First-principles data

With r2SCAN+rVV10, we obtain for Sn on Cd's site in wurtzite CdS [P63mc] a shortest Sn–S separation, defect charge +2 of 2.41 Å and a Sn displacement from the ideal lattice site, charge state +2 of 0.01 Å.

With HSE06, we obtain for Li-P co-doped wurtzite AlN with 12.5% Li and 12.5% P on the cation sites (zero stress, one Al36Li6P6N48 special quasirandom structure (SQS), single-domain) (remark: not checked against measurements) an e33 piezoelectric coefficient of 1.51 C/m², an e31 piezoelectric coefficient of -0.60 C/m², an e15 piezoelectric coefficient of -0.34 C/m² and an effective piezoelectric stress coefficient e31,f of a clamped film of -1.17 C/m².

Calculations on an O atom (bonded to 1 In, 2 Ga and 1 Zn; 3.76 Å from the defect) at an O vacancy holding one H (charge -1; as H on metal; the missing O was bonded to 3 Ga; nearest metals Ga at 1.9 Å, Ga at 2.4 Å, Ga at 2.5 Å, Ga at 2.7 Å and Zn at 3.4 Å) in a-InGaZnO4 obtained at a quenching rate of 3 K ps⁻¹ with r2SCAN (remark: such values missed their lab check; a learned potential made the glass; it may ionize in a larger cell; metals trap two of the electrons, and in HSE06 such forms are almost never as stable as charge +1) yield a ¹⁷O C_Q of -2.95 MHz and a quadrupolar asymmetry parameter η_Q of 0.53.

Calculations on rs-MgO (16-f.u. supercell, 2 Mg replaced with Be) (one quasi-random cell, (001) film at 0% biaxial strain, space group Cm, pseudocubic axes a ≤ b) with PBEsol (remark: not checked against measurements) yield a unit cell parameter a of 4.185 Å, a cell parameter along the b axis of 4.199 Å, a unit-cell dimension c of 4.185 Å, a volume per formula unit of 18.38 Å^3 and a greatest deviation of any interaxial angle from 90° of 0.6 degrees.